Computed values

| Compound | Symmetry | Case | Functional | Remark | Result |
|---|---|---|---|---|---|
| Ti-alloyed polar Pca2₁ ZrO2 with Ti on 6.25% of cation sites | - | clamped to the polar phase's (111) plane at +1% biaxial strain, in its own lowest orientation, one quasi-random Zr30Ti2O64 cell | LDA | not checked against measurements | energy difference from the polar Pca2_1 film, E − E_film(Pca2_1) 0.0 meV per formula unit |
| MoF6 adsorbed on F-precovered Mo(110) with 7.1 F atoms per nm² | - | 1.12 nm² cell | rev-vdW-DF2 | this method missed its lab check on clean surfaces; the layer rearranges into a higher form than its reference, and a lower one may exist; an adsorbed state may be short-lived | surface binding energy of the adsorbate, Eb (negative if bound) -1.87 eV; change in adsorbate binding energy from the clean surface (positive = weakened, negative = strengthened) 0.72 eV |
| unsaturated bond on a Si atom bonded to three N atoms, close to the interface of Si3N4 on the polar faces of Al0.25Ga0.75N | - | 1.0 Å into the amorphous Si3N4 from interface 2, the N face, (000-1), of Al0.25Ga0.75N against Si3N4, total charge 0, reaction: Si-H → bare Si + H on a nearby anion | HSE06 | one path at one site in one model; not checked against measurements | reaction energy 1.51 eV |
| bare (001) surface of C54-TiSi2 | - | C atom (in C3H9Pt; bonded to 3 H and Pt) of reacted Pt(MeCp)Me3 (split into C3H9Pt (on Si and Ti) and C6H7 (on Ti)), coverage 0.64 per nm² | r²SCAN ΔSCF on r²SCAN+rVV10 geometries | not checked against measurements; the thin slab distorts; the surface is metastable, as it has a lower form; other products may be lower | ΔBE(C 1s) vs. C bonded to 3 H and Pt in MeCpPtMe3(g), after adding the work function Φ of the adsorbate-free surface -1.82 eV; initial-state part of the C 1s shift (relative to C bonded to 3 H and Pt in gaseous Pt(MeCp)Me3, after adding the adsorbate-free surface's work function) 0.15 eV; final-state (screening) part of the C 1s shift (relative to C bonded to 3 H and Pt in gaseous Pt(MeCp)Me3, after adding the adsorbate-free surface's work function) -1.97 eV |
| CH3CHCHN(CH3)CH3(a) → N(CH3)2(a) + CH3CHCH(a), NiSi(111), Ni/Si termination | - | - | harmonic transition-state theory on optB88-vdW//rev-vdW-DF2 | the same calculation in rev-vdW-DF2 missed its lab check on barriers | log10 of the rate constant of the forward reaction in s⁻¹ at 200 °C 6.1; log10 of the rate constant of the forward reaction in s⁻¹ at 300 °C 7.5; log10 of the rate constant of the forward reaction in s⁻¹ at 400 °C 8.5; log10 of the reverse reaction rate per site in s⁻¹ at unit coverages and 300 °C -3.7; log10 of the reactive sticking probability at 300 °C 0.0 |
| the gas-phase dissociative ionization e⁻ + Ru(CO)2(PH3) → Ru(CO)2⁺ + PH3 + 2 e⁻ | - | - | B2GP-PLYP-D3(BJ)//ωB97X-D3(BJ) | not checked against measurements | thermodynamic threshold energy at 0 K 9.40 eV |
| H-terminated Si(110) (one H per surface Si atom) | - | band of the symmetric C-H stretch of CH3 bonded to Si (3 modes per cell) at the reacting site after the step Si-H* + SiMe3(NMe2) → Si-SiMe3* + HNMe2, 1.3 nm² cell | r²SCAN+rVV10 | the product may have lower forms | mean harmonic wavenumber weighted by IR intensity 3011 cm^-1; anharmonic wavenumber ν̃_anh (Morse approximation) 2883 cm^-1; harmonic freq. (deuterated, H → D) 2163 cm^-1 |
| dissociation of adsorbed N$_{2}$H$_{4}$ into adsorbed NH$_{2}$NH and H on NH-precovered Ru(0001) (5.9 NH per nm²) | - | simulation cell of 1.02 nm² in the surface plane | RPBE//rev-vdW-DF2 | - | forward activation barrier from the adsorbed reactant 0.76 eV; reverse reaction barrier with respect to separately adsorbed products 1.14 eV; ΔEa,app (covered − clean), with gas-phase reference states 0.32 eV |
| gas-phase reaction Mo(iBu)F5 → MoF5 + iBu | - | - | a collision-limit estimate on r²SCAN-D4//PBE0-D3(BJ) | not checked against measurements | log10(k∞,max/s⁻¹) at 200 °C 7.3; log10(k∞,max/s⁻¹) at 300 °C 9.7; log10(k∞,max/s⁻¹) at 400 °C 11.4 |
| β-SiC | - | Fe(Si), charge -1, 5 unpaired electrons, no free-carrier scattering, 1e20 defects/cm³, 300 K, relaxation-time approximation | PBEsol (partly with r²SCAN force constants) + T-matrix and Boltzmann transport | the same calculation in r2SCAN missed its lab check on dopants that give free carriers; the defect's scattering is probably a little low; leaves out scattering by the defect's spin or reorientation; may not be converged in the phonon mesh | phonon frequency at 50% cumulative lattice thermal conductivity 2.9 THz; cutoff phonon mean free path for 50% accumulation of κ_lat 990 nm |
| AlBr adsorbed on Al-terminated Al3Ti(110) | - | - | detailed balance with unit sticking on RPBE//rev-vdW-DF2 | the same calculation in rev-vdW-DF2 missed its lab check on binding energies | log10 of the rate constant for desorption in s⁻¹ at 200 °C -2.5; log10 of the rate constant for desorption in s⁻¹ at 300 °C 0.7; log10 of the rate constant for desorption in s⁻¹ at 400 °C 2.9 |
| amorphous In-Ga-Zn oxide (In:Ga:Zn = 5:1:6) | - | In atom (bonded to 6 O; to 5 O without the defect; 3.78 Å from the defect) at an O vacancy holding one H (charge -1; as H on metal; the missing O was bonded to 3 In; nearest metals In at 1.9 Å, In at 2.2 Å, In at 2.4 Å, In at 2.5 Å and Ga at 3.6 Å) | HSE06 on r²SCAN geometries | such values missed their lab check, which had only other elements; a learned potential made the glass; it may ionize in a larger cell; metals trap two of the electrons, and in HSE06 such forms are almost never as stable as charge +1; includes a lasting rearrangement of the glass | QCC C_Q for In-115 -134 MHz |
| rutile TiO$_{2}$ | No. 136 | potassium replacing titanium | r²SCAN | - | r_min(K–O), charge state q = +1 2.30 Å; K off-site displacement, q = +1 1.23 Å; r_min(K–O), charge state q = -1 2.29 Å; K off-site displacement, q = -1 0.65 Å; r_min(K–O), charge state q = -3 2.25 Å; K off-site displacement, q = -3 0.19 Å |
| pseudomorphic Ru on Mo(100) | - | 2 monolayers | r²SCAN+rVV10 | the slab's magnetism may be an artefact | E_vac − EF 4.53 eV; nearest-neighbor distance from the first layer to substrate Mo 2.70 Å; net atomic charge from Bader analysis, per first-layer atom -0.25 e; absolute value of the Hirshfeld-projected spin moment per atom, top layer 0.66 Bohr magnetons; d-band centre of the outermost atomic layer, referenced to the Fermi energy -1.46 eV |
| the reactant complex of the gas-phase ligand exchange Al(CH3)2Cl + Al(CH3)2Cl → Al(CH3)Cl2 + Al(CH3)3 | - | singlet | ωB97X-D3(BJ) | - | Al-C internuclear distance for the bond formed in going from reactants to products 4.22 Å; Al–C Mayer BO (bond made in the reaction) 0.00 |
| a-InGaZnO4 obtained at a quenching rate of 270 K ps⁻¹ | - | Ga atom (neighbours O at 1.88, 1.88, 1.98 and 1.99 Å; H at 1.80 Å; nearest metal In at 2.99 Å; 1.8 Å from the defect) at an O vacancy holding one H (charge +1; as H on metal; the missing O was bonded to 1 In, 1 Ga and 1 Zn; nearest metals Ga at 2.0 Å, In at 2.1 Å, Zn at 2.7 Å, In at 3.1 Å and Ga at 3.4 Å) | LAK on r²SCAN geometries | such values missed their lab check; a learned potential made the glass; the sign means little, as η is near 1 | ⁷¹Ga C_Q 4.7 MHz; asymmetry ηQ of the quadrupole coupling tensor 0.98 |